Computed values

Na2CeSb2S6 (space group C2/m), self-localized electron
functional: r2SCAN+rVV10
EST: 0.30 eV
level position below the CBM: 0.56 eV
distortion energy E_dist: 0.26 eV

Ba2LaTaO6 (space group C2/m), self-localized electron
functional: r2SCAN
EST: 0.09 eV
level position below the CBM: 0.83 eV
distortion energy E_dist: 0.74 eV

chalcopyrite AgGaTe2, self-trapped hole polaron
functional: r2SCAN+rVV10
remark: no self-trapped carrier was found
EST: 0.00 eV

rock-salt PbTe, self-localized electron
functional: r2SCAN+rVV10
remark: no self-trapped carrier was found
EST: 0.00 eV

BaSrZn2O2Se2 (space group P3m1), self-localized electron
functional: r2SCAN
remark: no self-trapped carrier was found
EST: 0.00 eV

Ba3Sn2 (space group P43212), self-localized electron
functional: r2SCAN
remark: no self-trapped carrier was found
EST: 0.00 eV

Sc2In4O9 (space group P-3c1), self-localized electron
functional: r2SCAN
remark: no self-trapped carrier was found
EST: 0.00 eV

InSiP3 (space group Pnma), self-localized electron
functional: r2SCAN
remark: no self-trapped carrier was found
EST: 0.00 eV